DFT results

Compound & Case & Functional & Local magnetic moment in the atomic spheres of the H at 2.19 fs [μB] & Local magnetic moment in the atomic spheres of the H at 4.75 fs [μB] & Local magnetic moment in the atomic spheres of the H at 8.2 fs [μB] & Local magnetic moment in the atomic spheres of the H at 13.24 fs [μB] & Local magnetic moment in the atomic spheres of the H at 20.04 fs [μB] \\
\hline
initially clean W(110) surface with H at a coverage of 4.7 × 10¹⁴ cm⁻² & recoil ejection of H from the surface, PKA: outermost H with 3 H–W bonds to the surface, E$_{PKA}$ = 3.329 eV, direction: outward normal, cell: 0.85 nm², temperature: 0 K, one trajectory & r²SCAN molecular dynamics & 0.00 & 0.00 & 0.00 & 0.32 & 0.36 \\